First-principles data

PBEsol (partly with r2SCAN force constants) + T-matrix and Boltzmann transport predicts that the Ni interstitial in zinc-blende boron phosphide in F-43m (electrically neutral) (remark: the same calculation in r2SCAN missed its lab check) has a lattice thermal conductivity κL (300 K, 1e17 defects/cm³) of 492 W/m-K, a lattice thermal conductivity at 300 K for a defect concentration of 1 × 10¹⁸ cm⁻³ of 473 W/m-K, a lattice thermal conductivity κl (300 K, 1e19 defects/cm³) of 392 W/m-K, a lattice thermal conductivity (LTC) with 1 × 10^20 defects/cm^3 at T = 300 K of 209 W/m-K and a κ_lat(300 K) at a defect concentration of 1×10²¹ cm⁻³ of 63.8 W/m-K.
r2SCAN + T-matrix and Boltzmann transport gives Zr substituting for B in zinc-blende boron nitride (defects of charge +1, ignoring scattering from mobile carriers) (remark: this method missed its lab check on dopants that give free carriers; the defect's scattering is probably a little low) a lattice thermal conductivity κL (300 K, 1e17 defects/cm³) of 808 W/m-K, a lattice thermal conductivity at 300 K for a defect concentration of 1 × 10¹⁸ cm⁻³ of 772 W/m-K, a lattice thermal conductivity κl (300 K, 1e19 defects/cm³) of 614 W/m-K, a lattice thermal conductivity (LTC) with 1 × 10^20 defects/cm^3 at T = 300 K of 270 W/m-K and a κ_lat(300 K) at a defect concentration of 1×10²¹ cm⁻³ of 65.7 W/m-K.
HSE06 (partly with r2SCAN force constants) + T-matrix and Boltzmann transport predicts that the H interstitial in α-gallium nitride (charge state +1, free-carrier scattering neglected, directionally averaged) (remark: the same calculation in r2SCAN missed its lab check on dopants that give free carriers; the defect's scattering is probably a little low; rough, as an atom is too loosely held to be harmonic) has a lattice thermal conductivity κL (300 K, 1e17 defects/cm³) of 237 W/m-K, a lattice thermal conductivity at 300 K for a defect concentration of 1 × 10¹⁸ cm⁻³ of 228 W/m-K, a lattice thermal conductivity κl (300 K, 1e19 defects/cm³) of 186 W/m-K, a lattice thermal conductivity (LTC) with 1 × 10^20 defects/cm^3 at T = 300 K of 99.8 W/m-K and a κ_lat(300 K) at a defect concentration of 1×10²¹ cm⁻³ of 40.4 W/m-K.
PBEsol (partly with r2SCAN force constants) + T-matrix and Boltzmann transport gives P substituting for Ga in zinc-blende gallium arsenide (1 × 10²⁰ cm⁻³ defects in the +1 charge state, 1 unpaired electron each, excluding scattering by free carriers) (remark: the same calculation in r2SCAN missed its lab check on dopants that give free carriers; leaves out scattering by the defect's spin or reorientation; from a small supercell, whose images affect the defect strongly) a phonon thermal conductivity at 300 K with the defect's mass mismatch but unchanged force constants of 32.9 W/m-K.
r2SCAN + T-matrix and Boltzmann transport gives O substituting for N in 2H-aluminum nitride (orientationally averaged, 1×10²⁰ cm⁻³ defects in the -1 charge state, O displaced from the lattice site on relaxation, without phonon–carrier scattering) (remark: this method missed its lab check on dopants that give free carriers; the defect's scattering is probably a little low) a lattice thermal conductivity at 300 K with defect scattering from force-constant changes only of 120 W/m-K.
r2SCAN + T-matrix and Boltzmann transport gives B substituting for C in 4H-silicon carbide in P63mc (4H, C(k) site, neutral charge state, 1 unpaired electron, defect concentration 1 × 10²⁰ cm⁻³) (remark: this method missed its lab check; leaves out scattering by the defect's spin or reorientation; rough, as its electronic state depends on the k-points; the force constants are rough) a 300 K lattice thermal conductivity k⊥c of 214 W/m-K and a c-axis lattice thermal conductivity κL at 300 K of 211 W/m-K.
PBEsol (partly with r2SCAN force constants) + T-matrix and Boltzmann transport predicts that As on O's site in β-Ga2O3 in C2/m (threefold (two tetrahedral Ga neighbors) O site, charge -1, As relaxed off the site, no free-carrier scattering, 1e20 defects/cm³, averaged over directions) (remark: the same calculation in r2SCAN missed its lab check on dopants that give free carriers) has a phonon thermal conductivity at 300 K with the defect's mass mismatch but unchanged force constants of 16.0 W/m-K.
PBEsol (partly with r2SCAN force constants) + T-matrix and Boltzmann transport gives Ag on C's site in C in Fd-3m (neutral, 3 unpaired electrons, 1e20 defects/cm³) (remark: the same calculation in r2SCAN missed its lab check; leaves out scattering by the defect's spin or reorientation; from a small supercell, whose images affect the defect strongly) a phonon thermal conductivity at 300 K with the defect's mass mismatch but unchanged force constants of 539 W/m-K and a lattice thermal conductivity at 300 K with defect scattering from force-constant changes only of 823 W/m-K.
PBEsol (partly with r2SCAN force constants) + T-matrix and Boltzmann transport gives Ge on Si's site in β-Si3N4 in P63/m (neutral, 1e20 defects/cm³) (remark: the same calculation in r2SCAN missed its lab check; this method makes the pure crystal's conductivity far too high) a 300 K lattice thermal conductivity k⊥c of 68.7 W/m-K and a c-axis lattice thermal conductivity κL at 300 K of 129 W/m-K.
HSE06 (partly with r2SCAN force constants) + T-matrix and Boltzmann transport gives Ge substituting for Al in α-alumina (charge state -3, off-center Ge, phonon-carrier scattering neglected, directionally averaged) (remark: the same calculation in r2SCAN missed its lab check on dopants that give free carriers; the defect's scattering is probably a little low; may not be converged in the phonon mesh) a lattice thermal conductivity κL (300 K, 1e17 defects/cm³) of 37.3 W/m-K, a lattice thermal conductivity at 300 K for a defect concentration of 1 × 10¹⁸ cm⁻³ of 36.8 W/m-K, a lattice thermal conductivity κl (300 K, 1e19 defects/cm³) of 33.6 W/m-K, a lattice thermal conductivity (LTC) with 1 × 10^20 defects/cm^3 at T = 300 K of 21.7 W/m-K and a κ_lat(300 K) at a defect concentration of 1×10²¹ cm⁻³ of 8.89 W/m-K.
PBEsol (partly with r2SCAN force constants) + T-matrix and Boltzmann transport gives Fe substituting for Mg in B1 magnesium oxide (q = +1, S = 5/2, without phonon–carrier scattering, n_def = 1×10²⁰ cm⁻³) (remark: the same calculation in r2SCAN missed its lab check on dopants that give free carriers; the defect's scattering is probably a little low; leaves out scattering by the defect's spin or reorientation) a lattice contribution to thermal conductivity at 300 K including boundary scattering with Lb = 20 nm of 17.8 W/m-K, a lattice contribution to thermal conductivity at 300 K including boundary scattering with Lb = 100 nm of 28.0 W/m-K and a lattice contribution to thermal conductivity at 300 K including boundary scattering with Lb = 1000 nm of 37.1 W/m-K.
PBEsol (partly with r2SCAN force constants) + T-matrix and Boltzmann transport predicts that Li substituting for Zn in indium gallium zinc oxide in R3m (ordered structure, charge state -1, phonon-carrier scattering neglected, defect concentration 1×10²⁰ cm⁻³, directionally averaged) (remark: the same calculation in r2SCAN missed its lab check on dopants that give free carriers; the real, disordered material conducts heat much less well) has a phonon thermal conductivity at 300 K with the defect's mass mismatch but unchanged force constants of 21.8 W/m-K.
HSE06 (partly with r2SCAN force constants) + T-matrix and Boltzmann transport predicts that Si substituting for P in zinc-blende aluminum phosphide (charge state -1, free-carrier scattering neglected, defect concentration 1 × 10²⁰ cm⁻³) (remark: the same calculation in r2SCAN missed its lab check on dopants that give free carriers; the defect's scattering is probably a little low; the change in the bonds probably reaches beyond the atoms calculated) has a lattice thermal conductivity at 300 K with defect scattering from force-constant changes only of 88.8 W/m-K.
r2SCAN + T-matrix and Boltzmann transport gives substitutional Pt in germanium-I (electrically neutral) (remark: this method missed its lab check; rough, as its electronic state depends on the k-points) a lattice thermal conductivity κL (300 K, 1e17 defects/cm³) of 58.6 W/m-K, a lattice thermal conductivity at 300 K for a defect concentration of 1 × 10¹⁸ cm⁻³ of 52.8 W/m-K, a lattice thermal conductivity κl (300 K, 1e19 defects/cm³) of 38.2 W/m-K, a lattice thermal conductivity (LTC) with 1 × 10^20 defects/cm^3 at T = 300 K of 16.8 W/m-K and a κ_lat(300 K) at a defect concentration of 1×10²¹ cm⁻³ of 3.95 W/m-K.
HSE06 (partly with r2SCAN force constants) + T-matrix and Boltzmann transport predicts that Ga on Al's site in AlSb in F-43m (neutral, 1e20 defects/cm³) (remark: the same calculation in r2SCAN missed its lab check) has a phonon thermal conductivity at 300 K with the defect's mass mismatch but unchanged force constants of 52.3 W/m-K and a lattice thermal conductivity at 300 K with defect scattering from force-constant changes only of 66.6 W/m-K.
r2SCAN + T-matrix and Boltzmann transport predicts that the Ni interstitial in silicon-I (1 × 10²⁰ neutral defects per cubic centimeter) (remark: this method missed its lab check; rough, as an atom is too loosely held to be harmonic) has a lattice contribution to thermal conductivity at 300 K including boundary scattering with Lb = 20 nm of 13.6 W/m-K, a lattice contribution to thermal conductivity at 300 K including boundary scattering with Lb = 100 nm of 26.2 W/m-K and a lattice contribution to thermal conductivity at 300 K including boundary scattering with Lb = 1000 nm of 41.3 W/m-K.
PBEsol (partly with r2SCAN force constants) + T-matrix and Boltzmann transport gives Mg substituting for Al in zinc-blende aluminum arsenide in F-43m (charge state -1, free-carrier scattering neglected, defect concentration 1 × 10²⁰ cm⁻³) (remark: the same calculation in r2SCAN missed its lab check on dopants that give free carriers) a phonon thermal conductivity at 300 K with the defect's mass mismatch but unchanged force constants of 70.3 W/m-K.
HSE06 (partly with r2SCAN force constants) + T-matrix and Boltzmann transport predicts that the H interstitial in c-boron arsenide (charge-neutral paramagnetic centers with 1 unpaired electron, N_def = 1×10^20 cm^-3) (remark: the same calculation in r2SCAN missed its lab check; leaves out scattering by the defect's spin or reorientation; from a small supercell, whose images affect the defect strongly; rough, as an atom is too loosely held to be harmonic) has a lattice contribution to thermal conductivity at 300 K including boundary scattering with Lb = 20 nm of 20.3 W/m-K, a lattice contribution to thermal conductivity at 300 K including boundary scattering with Lb = 100 nm of 58.6 W/m-K and a lattice contribution to thermal conductivity at 300 K including boundary scattering with Lb = 1000 nm of 124 W/m-K.
PBEsol (partly with r2SCAN force constants) + T-matrix and Boltzmann transport gives N substituting for O in monoclinic hafnium oxide in P21/c (O_3c site, defect charge -1, N_def = 1×10²⁰ cm⁻³, scattering by carriers omitted, directional average) (remark: the same calculation in r2SCAN missed its lab check on dopants that give free carriers; the defect's scattering is probably a little low; the host's anharmonic force constants fit less well than usual) a lattice thermal conductivity at 300 K with defect scattering from force-constant changes only of 12.8 W/m-K.
HSE06 (partly with r2SCAN force constants) + T-matrix and Boltzmann transport predicts that the Zn interstitial in bixbyite indium oxide (defects of charge +2, ignoring scattering from mobile carriers) (remark: the same calculation in r2SCAN missed its lab check on dopants that give free carriers; the defect's scattering is probably a little low; rough, as it's largely extrapolated to long waves) has a κ_lat(300 K) at a defect concentration of 1×10²¹ cm⁻³ of 4.56 W/m-K.
PBEsol (partly with r2SCAN force constants) + T-matrix and Boltzmann transport predicts that Au substituting for In in zinc-blende indium phosphide (charge state -2, free-carrier scattering neglected, defect concentration 1 × 10²⁰ cm⁻³) (remark: the same calculation in r2SCAN missed its lab check on dopants that give free carriers; the defect's scattering is probably a little low) has a lattice contribution to thermal conductivity at 300 K including boundary scattering with Lb = 20 nm of 3.34 W/m-K, a lattice contribution to thermal conductivity at 300 K including boundary scattering with Lb = 100 nm of 6.72 W/m-K and a lattice contribution to thermal conductivity at 300 K including boundary scattering with Lb = 1000 nm of 11.9 W/m-K.
HSE06 (partly with r2SCAN force constants) + T-matrix and Boltzmann transport gives Ga substituting for Ge in argutite (germanium dioxide) (defects of charge -1 at 1×10²⁰ cm⁻³, no scattering by free electrons or holes, mean over crystal directions) (remark: the same calculation in r2SCAN missed its lab check on dopants that give free carriers) a phonon thermal conductivity at 300 K with the defect's mass mismatch but unchanged force constants of 52.4 W/m-K.
PBEsol (partly with r2SCAN force constants) + T-matrix and Boltzmann transport gives C substituting for Zn in wurtzite zinc oxide in P63mc (orientationally averaged, 1×10²⁰ cm⁻³ defects in the +2 charge state, C displaced from the lattice site on relaxation, without phonon–carrier scattering) (remark: the same calculation in r2SCAN missed its lab check on dopants that give free carriers; the defect's scattering is probably a little low; rough, as an atom is too loosely held to be harmonic) a lattice contribution to thermal conductivity at 300 K including boundary scattering with Lb = 20 nm of 6.71 W/m-K, a lattice contribution to thermal conductivity at 300 K including boundary scattering with Lb = 100 nm of 9.54 W/m-K and a lattice contribution to thermal conductivity at 300 K including boundary scattering with Lb = 1000 nm of 11.9 W/m-K.
HSE06 (partly with r2SCAN force constants) + T-matrix and Boltzmann transport predicts that H substituting for Sb in zinc-blende gallium antimonide in F-43m (q = -2, H displaced from the lattice site on relaxation, similar to a vacancy–interstitial complex, without phonon–carrier scattering) (remark: the same calculation in r2SCAN missed its lab check on dopants that give free carriers; the defect's scattering is probably a little low; rough, as it's largely extrapolated to long waves; from a small supercell, whose images affect the defect strongly; rough, as an atom is too loosely held to be harmonic) has a κ_lat(300 K) at a defect concentration of 1×10²¹ cm⁻³ of 2.78 W/m-K.